## BiZr2F11 (space group Pba2)
BEEF-vdW results
cell volume per atom: 15.7 Å^3/atom

## ZnBeO2 (space group Pna21), gap: HSE06, wavelength: 589, thickness: 500
r²SCAN with independent particles and HSE06's gap, at long wavelengths results
independent-particle refractive index in the long-wavelength limit: 1.81
zero-frequency birefringence at the independent-particle level: 0.024

## YSc4CO4 (space group I4/m), (101) surface
r2SCAN results
surface energy γ: 1.37 J/m^2

## LaRe3B2 (space group P6/mmm)
PBE results
formation energy: -0.06 eV/atom